First-principles data

the reaction MoOI3* → MoOI2* + I* on Mo/Si-terminated tetragonal MoSi2(110)
functional: optB88-vdW//rev-vdW-DF2
remark: the same calculation in rev-vdW-DF2 missed its lab check
activation barrier from the adsorbed reactant: 0.25 eV

reaction Ti(CH3NCH2)(N(CH3)2)3* → Ti(N(CH3)2)3* + CH3NCH2* on Si/Ti-terminated C54-TiSi2(131) (axes a < b < c)
functional: optB88-vdW//rev-vdW-DF2
remark: the same calculation in rev-vdW-DF2 missed its lab check
activation barrier from the adsorbed reactant: 0.27 eV

reaction (MeCp)* → cyclo[C(CH2)CHCHCHCH]* + H* on Al-terminated D023-ZrAl3(110)
functional: RPBE//rev-vdW-DF2
activation barrier from the adsorbed reactant: 1.47 eV

decomposition of adsorbed CHC(C)NCCHN to adsorbed CHC(C)N and adsorbed CCHN on Co/Si-terminated CoSi2(110)
functional: optB88-vdW//rev-vdW-DF2
remark: the same calculation in rev-vdW-DF2 missed its lab check
activation barrier from the adsorbed reactant: 0.82 eV